Calculated properties

According to HSE06, S on O's site in α-quartz SiO2 (P3221) (remark: the carriers may be the host's own; a charge may not be stable) has a most positive stable charge of 2 e.
At the r2SCAN level, an O atom (bonded to 2 In and 2 Zn; 3.16 Å from the defect) at an O vacancy holding one H (charge -1; as H on metal; the missing O was bonded to 1 In and 3 Zn; nearest metals Zn at 1.5 Å, Zn at 1.9 Å, In at 2.2 Å, Zn at 2.7 Å and Zn at 2.9 Å) in amorphous InZnO_x (In/Zn = 1/3) (remark: not checked against measurements; a learned potential made the glass; it may ionize in a larger cell; metals trap two of the electrons, and in HSE06 such forms are almost never as stable as charge +1; without the cell's charged background, about 0.2 eV higher per unit of positive charge; with the core hole its sign may differ) shows an initial-state O 1s core-level binding energy shift relative to the O average in the defect-free film of 0.59 eV and an initial-state contribution to the O 1s binding energy shift, referenced to the same atom with no defect present of 0.06 eV.
At the PBE0-D3(BJ) on r2SCAN+rVV10 geometries level, the reaction Ga-O + NH3 → Ga-NH2 + H-O of one molecule with one Ga-O bond in amorphous Ga2O3 network (one representative bond, d(Ga–O) = 1.84 Å, forming ∠Ga–O–Ga = 114° and 114°, attacked Ga bound to 4 O, leaving O to 3 Ga) (remark: a learned potential made the glass; the attacked bond doesn't fully break) shows a calculated electronic gap of the cell at k = 0 in the transition state (TS) of 4.40 eV and a calculated product-state energy gap of the cell at the Gamma point of 3.76 eV.
According to r2SCAN, carbon substituting for oxygen paired with calcium substituting for aluminum (C_{O}–Ca_{Al}) in corundum (Al2O3) (lowest-energy configuration for each charge state) (remark: the pair may not be bound; the supercell may bias an open shell's anisotropy; not checked against measurements) has a minimum eigenvalue of the elastic dipole tensor P(q = -2), electron chemical potential at the VBM (positive for a defect that expands the host) of 15.5 eV, a P2 (principal elastic dipole components ordered P1 ≤ P2 ≤ P3, positive = expansive), q = -2, EF = E_VBM of 40.4 eV and a highest principal component of the elastic dipole tensor, P_max (charge state -2, Fermi level at the valence band maximum, positive for expansion of the host) of 43.3 eV.
According to LDA on r2SCAN+rVV10 geometries, a free-standing (001) film of 2 cation layers cut from tetragonal (P42/nmc) HfO2 (indexed on a 3.6 × 3.6 × 5.2 Å cell, with 2 H2O taken up on each face per 25 Å² cell) (remark: not checked against measurements; it may have no barrier to the lower form; only metastable) has a total energy referenced to the bulk monoclinic (P21/c) crystal and isolated H2O molecules at T = 0 K of -275.4 meV per cation.
According to HSE06, technetium substituting for aluminum (Tc_{Al}) in AlN (total spin moment of 1 μB in the +1 charge state and 0 μB in the 0 charge state) (remark: such energies were too low in their lab check) has a vertical PL energy, conduction band electron captured by the defect at q = +1 of 2.07 eV, a vertical photoionization energy for electron emission from charge state 0 of 3.44 eV, a vertical transition energy for radiative hole capture, initial charge state 0 of 2.15 eV and a vertical optical transition energy for hole ionization at q = +1 of 3.52 eV.
According to rev-vdW-DF2, a 2-atom Mg cluster on β-Si3N4(10-10) with 4.5 NH2 and 4.5 NH per nm² (lowest-lying isomer found, unreacted with the support) (remark: the same calculation in r2SCAN+rVV10 missed its lab check) has an energy released per atom when isolated adatoms aggregate into the cluster (positive if exothermic) of 0.09 eV, an adatom detachment energy (one atom, final state an isolated adatom) of 0.18 eV, a formation energy per atom with respect to bulk metal of 1.02 eV and a mean adsorption energy per atom relative to free atoms (positive = exothermic) of 0.35 eV.
According to rev-vdW-DF2, the cyclic fragment cyclo[CCHCHCHCH] adsorbed at the Sc/Si-terminated (010) facet of ScSi, with c < a < b has a d(C_ads–Sc_surf), shortest of 2.33 angstrom, a length of the longest C-C bond within the adsorbed species of 1.45 angstrom and a C–H bond distance in the adsorbate of 1.09 angstrom.
At the rev-vdW-DF2 level, an ordered monolayer of the thiol C12H10S (R-SH → RS* + ½ H2, R = biphenyl-4-yl) on bare Co(0001) substrate (3.81 molecules/nm², 2 per cell) (remark: not checked against measurements; uncertain by about 0.2 μB) shows a spin moment change Δms of the FM slab on coating of -0.6 μB per molecule.
At the PBEsol level, tetragonal (P42/nmc) Hf0.5Zr0.5O2 co-doped with 3.12 at.% Ca and 3.12 at.% W (cation basis) (stress-free, Hf15Zr15CaWO64 SQS supercell, one configuration) (remark: not checked against measurements) shows a tr(ε∞)/3 of 5.38.
At the G₀W₀@r2SCAN + r2SCAN relaxation energies level, Cr on Si's site in Si2CN4 (Aea2) (remark: less sure for a partly filled d or f shell; a charge may not be stable; the carriers may be the host's own; the host's gap may be too narrow; a doubtful quasiparticle; not converged with the cell's size; not checked against measurements) shows a transition level ε(2+/+) measured from the VBM of 0.49 eV.
At the rev-vdW-DF2 level, Al(CH3)2 on the Al/Rh-terminated (110) surface of RhAl at an initial CH3 coverage of 7.9 nm⁻² (surface cell area 1.01 nm²) (remark: this method missed its lab check on clean surfaces) shows an E_f [reference phases: Al(s), CH4(g), H2(g)] of 1.15 eV and an E_ads − E_ads(clean surface), positive if weaker of 1.27 eV.
At the HSE06 level, carbon substituting for nitrogen paired with silicon substituting for boron (C_{N}–Si_{B}) in BN (F-43m, No. 216) (lowest-energy configuration for each charge state) (remark: not checked against measurements) shows a minimum eigenvalue of the elastic dipole tensor P(q = +1), electron chemical potential at the VBM (positive for a defect that expands the host) of 16.0 eV, a P2 (principal elastic dipole components ordered P1 ≤ P2 ≤ P3, positive = expansive), q = +1, EF = E_VBM of 23.5 eV and a highest principal component of the elastic dipole tensor, P_max (charge state +1, Fermi level at the valence band maximum, positive for expansion of the host) of 23.5 eV.
At the r2SCAN level, a Ga atom (bonded to 4 O; 3.72 Å from the defect) at an O vacancy with one H 2.1 Å away (charge +1; as H on metal; the missing O was bonded to 3 Ga; the metals nearest to the vacant site are Ga at 1.9 Å, Ga at 2.2 Å, Ga at 2.4 Å, Zn at 2.6 Å and Zn at 2.7 Å) in amorphous Ga-Zn oxide (Ga:Zn = 1:2) (remark: such values missed their lab check; a learned potential made the glass; the sign means little, as η is near 1) shows a ⁷¹Ga quadrupole coupling constant (C_Q) of 12.7 MHz and a quadrupolar asymmetry of 0.98.
At the optB88-vdW//rev-vdW-DF2 level, TiCpCl3 adsorbed on Si-terminated C54-TiSi2(111) precovered with 3.3 (Cp) per nm² (surface cell area 1.82 nm²) (remark: the same calculation in rev-vdW-DF2 missed its lab check on clean surfaces) shows a ΔE_ads (negative for stable adsorption) of -0.85 eV.
According to PBEsol on r2SCAN geometries, rhodium at an interstitial site (Rh_{i}) in NiSi (Pnma, No. 62) (remark: not checked against measurements; it pushes an atom of Ni off its site) has a Rh defect formation energy (reference: elemental bulk Rh) of 0.21 eV.